Simulation summary

Ti substitution for Rh at the coincidence-lattice interface between RhAl(110) and O-terminated α-quartz SiO₂(0001) (one solute per 1.25 nm² of interface, lattice-matched at 10:6 surface cells with a 0° twist, mismatch strain of 0.9% and -1.1% taken up by SiO₂) was studied in RPBE (remark: not checked against measurements; an idealized interface, with no sites tried inside the SiO2; the partner has distorted), where its segregation energy from a substitutional site in bulk RhAl (negative if bound) (most stable site) equals -4.43 eV. Nb substituting for Rh at the Σ3 (111)[11̄0] symmetric tilt grain boundary in RhAl with the CsCl structure (area per solute atom of 0.61 nm²) was studied in DFT (PBEsol) (remark: not checked against measurements), where its segregation energy from a substitutional site in bulk RhAl (negative if bound) (most stable site) equals -1.62 eV.